Calculated properties

## a-SiO2 with OH coverage of 4.1 nm⁻², Al atom (in AlCl; bonded to Cl, and to 3 O of the surface) of the adsorbed product of the step O-H* + O-AlMeCl* → (O)2AlCl* + CH4 (earlier: AlMe2Cl monomer binds at O-H and loses Me as CH4), adsorbed at a surface density of 0.69 × 10¹⁴ per cm²
r²SCAN ΔSCF on r²SCAN+rVV10 geometries results
remark: not checked against measurements; one small patch, and a learned potential made the glass; the surface is metastable, as it has a lower form; the product may have lower forms
shift in Al 2p3/2 binding energy from that of Al bonded to 2 C and Cl in gas-phase dimethylaluminum chloride (DMAC): 0.49 eV
initial-state part of the Al 2p3/2 shift (relative to Al bonded to 2 C and Cl in gaseous AlMe2Cl): 1.08 eV
final-state (screening) part of the Al 2p3/2 shift (relative to Al bonded to 2 C and Cl in gaseous AlMe2Cl): -0.59 eV

## hydroxylated α-Al2O3(0001), with 15.3 bridging OH per nm², Al atom (bonded to 3 Br, and to 3 O of the surface) of intact adsorbed AlBr3, coverage 0.73 per nm²
HSE06 ΔSCF on r²SCAN+rVV10 geometries results
remark: its lab check passed, but had no case like this
XPS chemical shift of Al 2p3/2 from the substrate component: 1.30 eV